Calculated properties

[HSE06 (partly with r2SCAN force constants) + T-matrix and Boltzmann transport] β-Si3N4 (P63/m), As on N's site, 6h N site, charge -2, As relaxed off the site, no free-carrier scattering, 1e20 defects/cm³, averaged over directions (remark: the same calculation in r2SCAN missed its lab check on dopants that give free carriers; the defect's scattering is probably a little low; may not be converged in the phonon mesh; this method makes the pure crystal's conductivity far too high): added thermal resistivity at 300 K = 11 m K/kW